Rb4HfTe4 (I-42m), P_Te center, substituted fraction x = 1/16
functional: PBEsol
substitution energy E_sub: 2.23 eV

orthorhombic lanthanum gallate, C_O center (site 1 of 2), substituted fraction x = 1/24
functional: r2SCAN
substitution energy E_sub: 8.26 eV

Zr2InC (R-3m), Sn_In center, substituted fraction x = 1/7
functional: PET-MAD-S 1.6 (machine-learned potential)
substitution energy E_sub: -0.23 eV

NbMo5Ir2 (P-4m2), Ti_Mo center (site 1 of 2), substituted fraction x = 1/20
functional: PET-OMat-S (machine-learned potential)
substitution energy E_sub: -1.04 eV

zinc silicate-V, Ga_Zn center (site 2 of 3), substituted fraction x = 1/8
functional: HSE06
remark: doubtful: it includes the strain energy of another functional's geometry
substitution energy E_sub: 1.88 eV

SrCaInN (Cmcm), Ba_Ca center, substituted fraction x = 1/8
functional: SevenNet-l3i5 (machine-learned potential)
substitution energy E_sub: 1.08 eV

cubic barium zirconate (Pm-3m), Y_Ba center, substituted fraction x = 1/8
functional: LDA
remark: doubtful: it includes the strain energy of another functional's geometry
substitution energy E_sub: 1.17 eV

SrAu4CuGa2 (R-3m), Li_Cu center, substituted fraction x = 1/4
functional: PBEsol
substitution energy E_sub: -1.21 eV

chalcopyrite magnesium silicon phosphide (I-42d), Ca_Mg center, substituted fraction x = 1/10
functional: r2SCAN
substitution energy E_sub: -0.32 eV

TiAu2 (I4/mmm), Sc_Au center, substituted fraction x = 1/18
functional: r2SCAN+rVV10
remark: doubtful: it includes the strain energy of another functional's geometry
substitution energy E_sub: 0.59 eV

Ge3Si (R3m), P_Ge center (site 1 of 6), substituted fraction x = 1/24
functional: PBEsol
substitution energy E_sub: 0.42 eV

B2 TiRu (Pm-3m), Y substituting for Ti, 1 in 16
functional: PBEsol
substitution energy E_sub: 1.81 eV

CoNiAs (F-43m), Pd_Co center, substituted fraction x = 1/8
functional: r2SCAN
substitution energy E_sub: -0.09 eV

SrRhGeSi2 (I4mm), As substituting for Si, 1 in 10
functional: r2SCAN
substitution energy E_sub: -0.28 eV

Ag2TeSe4 (Pbam), Sb_Se center (2-fold site), substituted fraction x = 1/16
functional: PBEsol
substitution energy E_sub: -0.27 eV

KNaTa2O6 (Fm-3m), Ca_Na center, substituted fraction x = 1/4
functional: rSCAN
remark: doubtful: it includes the strain energy of another functional's geometry
substitution energy E_sub: -1.77 eV

LaPt4Ag (F-43m), Ni_Pt center, substituted fraction x = 1/16
functional: MACE-MPA-0 (machine-learned potential)
substitution energy E_sub: 0.57 eV

zinc sulfide (P3m1), Fe_Zn center (site 1 of 8), substituted fraction x = 1/24
functional: PBEsol
substitution energy E_sub: 1.59 eV

BaNiRuGe2 (I-4m2), Fe_Ru center, substituted fraction x = 1/5
functional: optB88-vdW
remark: doubtful: it includes the strain energy of another functional's geometry
substitution energy E_sub: 0.57 eV

TiO2-II (Pbcn), Re substituting for Ti, 1 in 8
functional: LDA
remark: doubtful: it includes the strain energy of another functional's geometry
substitution energy E_sub: 6.15 eV

aluminum vanadate (F-43m), Ge_Al center, substituted fraction x = 1/8
functional: r2SCAN+rVV10
substitution energy E_sub: 5.31 eV

Cd3ZnS4 (P-4m2), Ga_Cd center (site 2 of 2), substituted fraction x = 1/12
functional: r2SCAN+D3(BJ)+SOC
substitution energy E_sub: 1.05 eV

La3Ag4Sn2Ge2 (C2/m), In_Sn center, substituted fraction x = 1/6
functional: HSE06
substitution energy E_sub: 0.55 eV

AgGeTaO5 (C2/c), Mg_Ag center, substituted fraction x = 1/4
functional: vdW-DF3-opt2
remark: doubtful: it includes the strain energy of another functional's geometry
substitution energy E_sub: -2.99 eV

Cu2WO5 (C2/m), P substituting for O (4-fold site), 1 in 20
functional: PBEsol
substitution energy E_sub: 1.75 eV

Ti2Ir6B (P4/mmm), Fe_Ir center (13-fold site), substituted fraction x = 1/24
functional: PBEsol
substitution energy E_sub: 0.51 eV

barium indate (C2/m), Mg_In center, substituted fraction x = 1/8
functional: PBEsol
substitution energy E_sub: -0.44 eV

Sr2HgP2 (Cmc21), Sb_P center (8-fold site), substituted fraction x = 1/12
functional: OFR2
remark: doubtful: it includes the strain energy of another functional's geometry
substitution energy E_sub: 0.30 eV

Na2LiAu3 (P63/mmc), Mg_Na center, substituted fraction x = 1/12
functional: optB88-vdW
remark: doubtful: it includes the strain energy of another functional's geometry
substitution energy E_sub: 0.11 eV

Zr6CoIn2 (P-62m), Ta_Zr center (13-fold site), substituted fraction x = 1/18
functional: r2SCAN
substitution energy E_sub: 0.96 eV

Cd3HgSeTe3 (P3m1), As_Te center (next to 4 Cd), substituted fraction x = 1/12
functional: BEEF-vdW
substitution energy E_sub: 1.39 eV

monoclinic lanthanum tantalate, Hf_La center, substituted fraction x = 1/4
functional: SevenNet-l3i5 (machine-learned potential)
substitution energy E_sub: 1.70 eV